Simulation summary

Formula  System  Method  Remark  Arrhenius activation energy of molecular desorption (250 °C) [eV]  Log10 of the rate constant of molecular desorption in s⁻¹ (150 °C)  Log10 of the rate constant of molecular desorption in s⁻¹ (250 °C)  Log10 of the rate constant of molecular desorption in s⁻¹ (350 °C)
a-SiO₂ with an OH site density of 4.1 sites/nm²  HfCl4 adsorbed on a full inhibitor layer of (3-aminopropyl)triethoxysilane (bound by APTES + H* → SiC7H18NO2* + C2H6O; 1.4 per nm²), less one molecule per cell,, supercell area of 1.45 nm²  transition-state theory on rev-vdW-DF2//r2SCAN+rVV10  not checked against measurements; one patch of a glass that a learned potential made; the slab has a lower form; with estimated vibrations  1.41  0.1  3.3  5.5